Computed values

Crystal & Symmetry & System & Theory & Result \\
\hline
trigonal Au$_{2}$GaInO$_{4}$ & No. 164 & - & DFT-HSE06 & theoretical energy band gap 0.89 eV \\
monoclinic HgS$_{3}$Zn$_{2}$ & No. 9 & - & r2SCAN+rVV10 & formation enthalpy -0.71 eV/atom \\
rhombohedral ordered MgSe$_{0.2}$S$_{0.8}$ & No. 166 & temperature: 300 & Boltzmann equation in the hybrid HSE06 & average lattice thermal conductivity at 300 K (HSE06) 5.7 W/m·K; HSE06 Boltzmann-transport lattice thermal conductivity κ$_{l}$ along the poorest-conducting direction at 300 K 4.61 W/m·K; HSE06 Boltzmann-transport lattice thermal conductivity anisotropy (highest/lowest direction) at 300 K 1.35; phonon ⟨Γ/ω⟩ at 300 K (HSE06, BTE) 1.85 %; coherence (tunnelling) conductivity normalised to total κ$_{L}$ at 300 K (HSE06 + BTE) 9.09 % \\
tetragonal Be$_{2}$N$_{2}$Sr & No. 140 & - & DFT-r2SCAN & high-frequency dielectric constant ε$_{∞}$ (r2SCAN) 4.66 \\